{"compound": "a-In-Zn-O (cation ratio In:Zn = 1:2)", "system": "H atom (neighbours Zn at 1.64 Å (which has 3 O), Zn at 1.73 Å (3 O); nearest O at 2.58 and 2.68 Å) at an O vacancy with one H 3.9 Å away (charge 0; as H on metal; the missing O was bonded to 1 In and 3 Zn; the metals nearest to the vacant site are In at 1.9 Å, Zn at 1.9 Å, In at 2.4 Å, In at 2.6 Å and Zn at 3.2 Å)", "method": "LAK on r²SCAN geometries", "remark": "not checked against measurements; a learned potential made the glass; it may ionize in a larger cell; this form is never the stable one in HSE06", "¹H isotropic hyperfine coupling constant [MHz]": 9.0, "principal ¹H hyperfine coupling constant of least magnitude [MHz]": 8.0, "principal value of A(¹H) with the second-largest magnitude [MHz]": 8.2, "largest-magnitude principal value of the ¹H hyperfine tensor [MHz]": 10.7}